{"compound": "individual Al atom on the (100) surface of Rh", "method": "PBEsol", "remark": "the same calculation in r2SCAN+rVV10 missed its lab check on metal adatoms", "adsorption energy relative to the free atom (negative = bound) [eV]": -5.497}
{"compound": "one Au adatom on strained W(110) (ε_xx = ε_yy = +1.5%)", "method": "RPBE", "remark": "the same calculation in r2SCAN+rVV10 missed its lab check on metal adatoms", "adsorption energy relative to the free atom (negative = bound) [eV]": -3.249}
{"compound": "individual In atom on the (100) surface of Au", "method": "r2SCAN+rVV10", "remark": "this method missed its lab check on metal adatoms", "adsorption energy relative to the free atom (negative = bound) [eV]": -3.516}
{"compound": "a single F adatom on monolayer h-BN", "method": "rev-vdW-DF2", "remark": "not checked against measurements", "adsorption energy relative to the free atom (negative = bound) [eV]": -2.002}
{"compound": "isolated Pd adatom on F-passivated Si(111) with one F per top-layer Si atom", "method": "PBEsol", "remark": "the same calculation in r2SCAN+rVV10 missed its lab check on metal adatoms; the adatom is metastable, as it's lower once it enters or rearranges the surface; it lies within the top layers, so is no ordinary adatom; an idealized termination", "adsorption energy relative to the free atom (negative = bound) [eV]": -3.910}
{"compound": "individual Co atom on the (10-10) surface of Ru", "method": "RPBE", "remark": "the same calculation in r2SCAN+rVV10 missed its lab check on metal adatoms; the program warned about an electronic state; the slab's magnetism may be an artefact", "adsorption energy relative to the free atom (negative = bound) [eV]": -3.886}
{"compound": "C_1 on monolayer WS2", "method": "PBEsol", "remark": "not checked against measurements", "adsorption energy relative to the free atom (negative = bound) [eV]": -2.120}
{"compound": "single cobalt adatom on Ta(110) whose surface layer is a quarter Pb", "method": "PBEsol", "remark": "the same calculation in r2SCAN+rVV10 missed its lab check on metal adatoms; the adatom is metastable, as it's lower once it enters or rearranges the surface; functionals disagree on its spin; the added element's arrangement is assumed", "adsorption energy relative to the free atom (negative = bound) [eV]": -5.126}
{"compound": "P_1 on monolayer MoTe2", "method": "HSE06+D3(BJ)//r2SCAN+rVV10", "remark": "not checked against measurements", "adsorption energy relative to the free atom (negative = bound) [eV]": -0.855}
{"compound": "single cobalt adatom on Cu(111) whose surface layer is a quarter Zr", "method": "PBEsol", "remark": "the same calculation in r2SCAN+rVV10 missed its lab check on metal adatoms; the adatom is metastable, as it's lower once it enters or rearranges the surface; functionals disagree on its spin; the added element's arrangement is assumed", "adsorption energy relative to the free atom (negative = bound) [eV]": -4.237}
{"compound": "individual Cu adatom on the (2×1) reconstruction of Ge(100) with all dimer atoms singly H-terminated", "method": "HSE06+D3(BJ)//r2SCAN+rVV10", "remark": "the same calculation in r2SCAN+rVV10 missed its lab check on metal adatoms; the adatom is metastable, as it's lower once it enters or rearranges the surface", "adsorption energy relative to the free atom (negative = bound) [eV]": -1.584}
{"compound": "a single Os adatom on bare TiN(111), ending in Ti", "method": "RPBE", "remark": "the same calculation in r2SCAN+rVV10 missed its lab check on metal adatoms; the program warned about an electronic state; the slab's magnetism may be an artefact", "adsorption energy relative to the free atom (negative = bound) [eV]": -7.063}
{"compound": "a single Cl adatom on Mo(100)", "method": "r2SCAN+rVV10", "remark": "not checked against measurements; the slab's magnetism may be an artefact", "adsorption energy relative to the free atom (negative = bound) [eV]": -4.829}
{"compound": "one Cu adatom on strained Al(111) (ε_xx = ε_yy = +1.5%)", "method": "RPBE", "remark": "the same calculation in r2SCAN+rVV10 missed its lab check on metal adatoms", "adsorption energy relative to the free atom (negative = bound) [eV]": -2.513}
{"compound": "one Al adatom on strained Ti(0001) (ε_xx = ε_yy = +1.5%)", "method": "PBEsol", "remark": "the same calculation in r2SCAN+rVV10 missed its lab check on metal adatoms", "adsorption energy relative to the free atom (negative = bound) [eV]": -3.875}
{"compound": "a single Zn adatom on bare β-Mo2N(001)", "method": "r2SCAN+rVV10", "remark": "this method missed its lab check on metal adatoms; the slab's magnetism may be an artefact", "adsorption energy relative to the free atom (negative = bound) [eV]": -1.794}
{"compound": "Al/Ag(111) (single adatom, 1.5% biaxial compression)", "method": "r2SCAN+rVV10", "remark": "this method missed its lab check on metal adatoms", "adsorption energy relative to the free atom (negative = bound) [eV]": -2.603}
{"compound": "single Cr adatom on clean RuAl(110)", "method": "r2SCAN+rVV10", "remark": "this method missed its lab check on metal adatoms; the program warned about an electronic state; the slab's magnetism may be an artefact", "adsorption energy relative to the free atom (negative = bound) [eV]": -3.114}
{"compound": "a single Ni adatom on monolayer 1T-ZrS2", "method": "HSE06+D3(BJ)//r2SCAN+rVV10", "remark": "the same calculation in r2SCAN+rVV10 missed its lab check on metal adatoms", "adsorption energy relative to the free atom (negative = bound) [eV]": -3.598}
{"compound": "individual Mg atom on the (111) surface of Pt", "method": "PBEsol", "remark": "the same calculation in r2SCAN+rVV10 missed its lab check on metal adatoms", "adsorption energy relative to the free atom (negative = bound) [eV]": -3.260}